Q: What does MS-PBEl give for the neutral Pd vacancy (Vac_Pd) in intermetallic V6PdAl (Pm-3) (32 atoms/cell)?
A: The density of states N(E) averaged over approximately E_F ± 0.4 eV is 1.294 states/eV per atom.

Q: What does r2SCAN+D3(BJ) give for Ga-III (I4/mmm)?
A: The density of states N(E) averaged over approximately E_F ± 0.4 eV is 0.366 states/eV per atom.

Task: estimate the r2SCAN result for a neutral Sc-on-Zn antisite in Sc4PtZn2Ga (R-3m) (32-atom cell).
Answer: density of states N(E) averaged over approximately E_F ± 0.4 eV 0.670 states/eV per atom

Task: estimate the HSE06 result for intermetallic LaIr2Al3 (Cmcm).
Answer: density of states N(E) averaged over approximately E_F ± 0.4 eV 0.378 states/eV per atom